Calculated properties

compound & space group & case & method & remark & ⁹¹Zr isotropic hyperfine coupling constant [MHz] \\
\hline
monoclinic ZrO$_{2}$ & P2$_{1}$/c & $\mathrm{F_{i}}$-$\mathrm{Nb_{Zr}}$ associate, charge -1, spin 1/2, about C1 symmetry, nucleus: Zr with 7 O at 2.05 to 2.30 Å, 3.38 Å from the atom with the most spin & HSE & hardly checked against measurements for such a metal; the isotropic part is numerically unsure by about 3 MHz; the isotropic part lacks core polarization & -5.22 \\
HfZrO4 & Pc & La on Zr's site, polar orthorhombic phase, Hf and Zr in alternate (001) planes, charge +1, spin 1, about C1 symmetry, nucleus: Zr with 7 O at 2.02 to 2.28 Å, 7.23 Å from the atom with the most spin & r2SCAN on HSE06 geometries & a lower, rearranged state exists; the defect's images may have set the spin's place; the isotropic part is numerically unsure by about 3 MHz; the isotropic part lacks core polarization; in a test radical the isotropic part was over 25% off the all-electron value & 6.49 \\